DFT results

a single Nb adatom at a B step (with a triangular microfacet) of Cu(111) | transition-state theory on r2SCAN+rVV10 (remark: this method missed its lab check on barriers; the adatom is metastable, as it's lower once it enters or rearranges the surface; functionals disagree on its spin; only a scale, as the barrier is under 3 kT) | adatom jump rate per path on the terrace at 25 °C: 7.4e+11 s⁻¹ | adatom jump rate per path on the terrace at 100 °C: 8.3e+11 s⁻¹ | adatom jump rate per path on the terrace at 250 °C: 9.5e+11 s⁻¹ | adatom jump rate per path on the terrace at 400 °C: 1e+12 s⁻¹
single Ti atom adsorbed at a close-packed step of Nb(110) | transition-state theory on r2SCAN+rVV10 with PBEsol's prefactor (remark: this method missed its lab check on barriers; functionals disagree on its spin; the slab's magnetism may be an artefact; only a scale, as the barrier is under 3 kT) | adatom jump rate per path on the terrace at 250 °C: 1.2e+11 s⁻¹ | adatom jump rate per path on the terrace at 400 °C: 2.2e+11 s⁻¹
single tungsten adatom at an A-type step, with its square microfacet, on Os(0001) | transition-state theory on r2SCAN+rVV10 (remark: this method missed its lab check on barriers) | adatom jump rate per path on the terrace at 25 °C: 0.55 s⁻¹ | adatom jump rate per path on the terrace at 100 °C: 190 s⁻¹ | adatom jump rate per path on the terrace at 250 °C: 150000 s⁻¹ | adatom jump rate per path on the terrace at 400 °C: 6.3e+06 s⁻¹
a single Sn adatom at a B step (with a triangular microfacet) of Hf(0001) | transition-state theory on RPBE with PBEsol's prefactor (remark: the same calculation in r2SCAN+rVV10 missed its lab check on barriers) | adatom jump rate per path on the terrace at 25 °C: 2.2e+08 s⁻¹ | adatom jump rate per path on the terrace at 100 °C: 1.4e+09 s⁻¹ | adatom jump rate per path on the terrace at 250 °C: 1.1e+10 s⁻¹ | adatom jump rate per path on the terrace at 400 °C: 3.4e+10 s⁻¹